{"compound": "w-AlN", "system": "nitrogen vacancy neighboring a boron atom occupying an aluminum lattice site (V_N–B_Al), charge +2, spin 1/2, about Cs symmetry, nucleus: Al with 3 N at 1.84 to 1.85 Å, with the most spin, mean of 2 alike", "method": "PBEsol on HSE06 geometries", "remark": "the isotropic part lacks core polarization", "a_iso(²⁷Al) [MHz]": 108, "²⁷Al anisotropic hyperfine constant b (A∥ = a + 2b) [MHz]": 15.8}
{"compound": "sapphire (Al2O3)", "system": "silicon atom occupying an aluminum lattice site neighboring a carbon atom occupying an oxygen lattice site (Si_Al–C_O), charge +2, spin 1/2, about C1 symmetry, nucleus: Al with 6 O at 1.83 to 2.01 Å, 2.95 Å from the atom with the most spin", "method": "PBEsol on HSE06 geometries", "remark": "the isotropic part lacks core polarization", "a_iso(²⁷Al) [MHz]": 19.1, "²⁷Al anisotropic hyperfine constant b (A∥ = a + 2b) [MHz]": 1.76}